Simulation summary

crystal	system	method	O-O distance at the transition state (a bond that the reaction breaks) [Å]	lower bound on the transition state's imaginary frequency [cm-1]
silicon (100) surface in the 2×1 reconstruction with one hydrogen atom at each end of every dimer	etch step H2O2(g) → H2O (near the surface, with no covalent bond to it) + O (on the site's neighbour Si and a further Si), with the surface's Si-Si parted (the first reaction of H2O2 near the Si-Si back bond of (*Si)2(*SiH)SiH; biaxially strained by +2%), 1.23 nm² slab model	r2SCAN+rVV10	1.74	362